First-principles data

Compound & Symmetry & Case & Theory & Remark & net spin magnetic moment per cell [μB] & Largest on-site spin moment [μB] \\
\hline
Cd$_6$STe$_5$ & C222 & neutral V$_\text{Cd}$ defect (next to 4 Te), periodic cell with 24 atoms & DFT-PBEsol & doubtful: it relaxed to a cell whose proportions differ from the given one's by over 8% & 1.17 & 0.116 \\
ordered Hf$_{0.25}$Zr$_{0.75}$O$_2$ & C222 & Y$_\text{Zr}$ defect (site 1 of 2), 1 of 12 replaced & AM05 & doubtful: the moment doesn't fit the electron count, so bands are partly filled on this k-mesh & 0.870 & 0.074 \\